Formula  Case  Functional  Remark  Areal number density of film N to electrode V contacts [per nm²]  Shortest N(film)–V(electrode) distance [angstrom]  avg. contact length, film N to electrode V [angstrom]  Areal number density of film Al to electrode V contacts [per nm²]  Shortest Al(film)–V(electrode) distance [angstrom]  avg. contact length, film Al to electrode V [angstrom]
VN(001)/wz-AlN(0001)/VN(001) stack in short circuit  8 cation planes thick, rock-salt VN strained to fit the film, abrupt single-domain model, at the interface that the polarization points away from  r²SCAN+rVV10  not checked against measurements; the electrode is strained by up to 7.3%; an electrode reconstructed  17.2  1.99  2.20  29.2  2.68  3.01